Computed values

The reaction Mo(cht)(CO)3 → Mo(cht)(CO)2* + CO* (Mo(cht)(CO)3 = tricarbonyl(cycloheptatriene)molybdenum) on bare cubic TaN(100), distorted (1.54 nm² cell, gas at 10 Pa) was studied in transition-state theory on rev-vdW-DF2//r2SCAN+rVV10 (remark: this method missed its lab check on sticking probabilities; a structure isn't fully relaxed; its electronic state is in doubt; the adsorbed molecule has a nearly broken bond; the ideal slab's distortion is peculiar to this cell; with estimated vibrations), where its decadic logarithm of the rate coefficient in s⁻¹ for reaction out of the adsorbed state at 250 °C equals -3.0.

Within transition-state theory on HSE06-D3(BJ)//r2SCAN+rVV10, bis(ethylcyclopentadienyl)ruthenium adsorbed on a full inhibitor layer of aniline (bound by aniline → C6H6N* + H*; 1.7 per nm²) on unpassivated a-HfO2 slab without adsorbates (1.19 nm² cell) (remark: not checked against measurements; crowded by its periodic images; one patch of a glass that a learned potential made; with estimated vibrations) is found to have an activation energy of non-dissociative desorption at 250 °C (Arrhenius) of 1.08 eV, a base-10 logarithm of the rate constant for desorption of the intact molecule in s⁻¹ at 150 °C of 5.4, a base-10 logarithm of the rate constant for desorption of the intact molecule in s⁻¹ at 250 °C of 7.8 and a base-10 logarithm of the rate constant for desorption of the intact molecule in s⁻¹ at 350 °C of 9.5.

Within transition-state theory on r2SCAN+rVV10, the reaction [C5H7O2]* + Ru(tmm)(CO)3 → [C5H7O2]Ru(tmm)(CO)2* + CO (Ru(tmm)(CO)3 = tricarbonyl(trimethylenemethane)ruthenium) at a full inhibitor layer of acetylacetone (enol) (bound by Hacac → C5H7O2* + ½ H2; 3.3 per nm²), less one molecule per cell, on bare Mo(110) (1.54 nm² cell, gas at 10 Pa) (remark: not checked against measurements; from a constrained structure, not a true saddle; the constraint may raise the top; with estimated vibrations) is found to have a decadic logarithm of the rate coefficient in s⁻¹ for reaction out of the adsorbed state at 250 °C of 1.5.

Within transition-state theory on ωB97M-V//r2SCAN+rVV10, the reaction Ru(tmm)(CO)3 → Ru(tmm)(CO)2* + CO (Ru(tmm)(CO)3 = tricarbonyl(trimethylenemethane)ruthenium) at a full inhibitor layer of pinacolborane (bound by HBpin + H* → BC6H12O2* + H2; 1.7 per nm²), less one molecule per cell, on NH2/NH-terminated amorphous Si3N4 (4.3 NH2/nm², 4.3 NH/nm²) (1.16 nm² cell, gas at 10 Pa) (remark: not checked against measurements; an unconfirmed saddle; its edge-sharing tetrahedra may be unusually reactive; one patch of a glass that a learned potential made; the slab has a lower form; with estimated vibrations) is found to have an Arrhenius activation energy at 250 °C, relative to the adsorbed state of 1.70 eV, a decadic logarithm of the rate coefficient in s⁻¹ for reaction out of the adsorbed state at 250 °C of -2.7, a log k_b (base 10, backward reaction, s⁻¹) at 250 °C of 1.9 and a log10 of the reactive sticking probability at 250 °C of -12.8.

Within r2SCAN+rVV10, the reaction Hf(NMe2)4 → C8H23HfN4* + H* (by C-H scission; Hf(NMe2)4 = tetrakis(dimethylamido)hafnium) at a full inhibitor layer of diethyl disulfide (bound by Et2S2 → 2 C2H5S*; 2.5 per nm²), less one molecule per cell, on clean Ru(0001) (1.57 nm² cell) (remark: not checked against measurements; an unconfirmed saddle) is found to have an E_TS − E(separated reactants) of -0.60 eV, an E_TS − E_IS, with the adsorbed state as initial state (IS) of 0.82 eV and a ΔE_TS, inhibited minus uninhibited surface, each at its best site of 2.97 eV.

Within transition-state theory on ωB97M-V//r2SCAN+rVV10, Mo(CO)6 adsorbed on α-cristobalite SiO2(101) with 4.9 single silanols per nm² (1.63 nm² cell, gas at 10 Pa) (remark: not checked against measurements) is found to have a log10 of the equilibrium fractional coverage by the intact molecule at 250 °C, ignoring reactions of -8.1.

MoOF4 adsorbed on a full inhibitor layer of aniline (bound by aniline → C6H6N* + ½ H2; 2.7 per nm²), less one molecule per cell, on clean W(110) (1.48 nm² cell, gas at 10 Pa) was studied in transition-state theory on optB88-vdW//r2SCAN+rVV10 (remark: not checked against measurements; with estimated vibrations), where its log10 of the equilibrium fractional coverage by the intact molecule at 400 °C, ignoring reactions equals 0.0.

Within transition-state theory on rev-vdW-DF2//r2SCAN+rVV10, the reaction [CH3S]* + Ru(tmm)(CO)3 → [CH3S]Ru(tmm)(CO)2* + CO (Ru(tmm)(CO)3 = tricarbonyl(trimethylenemethane)ruthenium) at a full inhibitor layer of methanethiol (bound by MeSH → CH3S* + ½ H2; 6.1 per nm²) on bare Cu(111) (1.48 nm² cell, gas at 10 Pa) (remark: not checked against measurements; an unconfirmed saddle; with estimated vibrations) is found to have a decadic logarithm of the rate coefficient in s⁻¹ for reaction out of the adsorbed state at 250 °C of -6.7 and a log10 of the reactive sticking probability at 250 °C of -20.8.

Within r2SCAN+rVV10, the reaction RuEt(CO)2* + H2 → RuH(CO)2* + C2H6 on TiN(111), with a full layer of O in the places of the next N, and H on one O in three, carrying the product of O-H* + RuCpEt(CO)2 → O-RuEt(CO)2* + CpH (0.93 nm² cell) (remark: not checked against measurements; a higher saddle may lie on the way; the precursor's own reaction is doubtful) is found to have an E_TS − E_IS, with the adsorbed state as initial state (IS) of 1.25 eV and an E_TS − E(separated reactants) of 1.14 eV.

The reaction RuCp2 → Ru(C5H5)* + C5H5* (opening one of the surface's Si-Si bonds; RuCp2 = bis(cyclopentadienyl)ruthenium) on Si(100) (2×1) reconstructed surface with every dimer atom capped by one Cl (1.18 nm² cell) was studied in r2SCAN+rVV10 (remark: this method missed its lab check on barriers), where its E_TS − E_IS, with the adsorbed state as initial state (IS) equals 3.78 eV and its E_TS − E(separated reactants) equals 3.20 eV.

The reaction Ru(tmm)(CO)3 → C7H5O3Ru* + H* (by C-H scission, and then H2O leaves to the gas; Ru(tmm)(CO)3 = tricarbonyl(trimethylenemethane)ruthenium) at a full inhibitor layer of aniline (bound by aniline + OH* → C6H6N* + H2O; 3.6 per nm²), less one molecule per cell, on w-CoO(0001) with a bridging OH density of 5.7 × 10¹⁴ cm⁻² (Co native oxide model) (1.40 nm² cell) was studied in r2SCAN+rVV10 (remark: an unconfirmed saddle), where its d_TS(H–O), reacting atoms equals 1.13 Å, its d_TS(C–Co), reacting atoms equals 2.10 Å, its d_TS(C–H), reacting atoms equals 1.58 Å and its d_TS(O–Co), reacting atoms equals 2.73 Å.

Within transition-state theory on HSE06-D3(BJ)//r2SCAN+rVV10, the reaction Ru(dmbd)(CO)3 → Ru(dmbd)(CO)2* + CO (Ru(dmbd)(CO)3 = tricarbonyl(2,3-dimethylbutadiene)ruthenium) on H-covered Si0.5Ge0.5(100)-(2×1) in which both atoms of every dimer carry one H each (1.22 nm² cell, gas at 10 Pa) (remark: not checked against measurements; one random arrangement of the alloy; with estimated vibrations) is found to have an E_a for desorption of the gaseous product (Arrhenius, 250 °C) of 0.10 eV and a log10 of the desorption rate constant of the gaseous product in s⁻¹ at 250 °C of 11.5.

Within transition-state theory on rev-vdW-DF2//r2SCAN+rVV10, the reaction SiH3Cl → SiH3* + Cl* (with one of the surface's OH pulled off it and onto the Si in the product's settled form, so that the unit has no bond to the surface) on a-Al2O3 (7.2 OH/nm²) (1.11 nm² cell, gas at 10 Pa) (remark: this method missed its lab check on sticking probabilities; a lower path may exist; includes a surface proton's move; one patch of a glass that a learned potential made; the slab has a lower form; with estimated vibrations) is found to have a decadic logarithm of the rate coefficient in s⁻¹ for reaction out of the adsorbed state at 250 °C of 0.8.

The reaction Ru(dmbd)(CO)2* + H2 → RuH(dmbd)(CO)2* + H* (with that H on an atom that held the fragment) on amorphous MoO3 with 4.1 OH per nm² (a model of molybdenum's native oxide), carrying the product of Ru(dmbd)(CO)3 → Ru(dmbd)(CO)2* + CO (1.46 nm² cell, gas at 10 Pa) was studied in transition-state theory on rev-vdW-DF2//r2SCAN+rVV10 (remark: not checked against measurements; a structure isn't fully relaxed; from a constrained structure, not a true saddle; its electronic state is in doubt; one patch of a glass that a learned potential made; the adsorbed and transition states count from slightly different forms of the surface; the precursor's own reaction is doubtful; the product can fall back, so it assumes a further step that takes 1 s; the reference surface relaxed to a lower form; with estimated vibrations), where its log10 of the site-normalised net rate (s⁻¹) at 150 °C, parallel reactions not considered equals -6.4, its log10 of the site-normalised net rate (s⁻¹) at 250 °C, parallel reactions not considered equals -6.2, its log10 of the site-normalised net rate (s⁻¹) at 350 °C, parallel reactions not considered equals -6.9 and its log10 of the site-normalised net rate (s⁻¹) at 450 °C, parallel reactions not considered equals -7.4.

Within transition-state theory on r2SCAN+rVV10, H2 adsorbed on amorphous WO3 with 4.1 OH per nm² (a model of tungsten's native oxide), carrying the product of O-H* + Ru(C6H6)(chd) → O-Ru(C6H6)(chd·H)* (1.46 nm² cell) (remark: not checked against measurements; one patch of a glass that a learned potential made) is found to have a log10(ν_des / s⁻¹) for desorption of the intact molecule at 250 °C of 12.1, a base-10 logarithm of the rate constant for desorption of the intact molecule in s⁻¹ at 150 °C of 12.2, a base-10 logarithm of the rate constant for desorption of the intact molecule in s⁻¹ at 250 °C of 12.2, a base-10 logarithm of the rate constant for desorption of the intact molecule in s⁻¹ at 350 °C of 12.2 and a base-10 logarithm of the rate constant for desorption of the intact molecule in s⁻¹ at 450 °C of 12.1.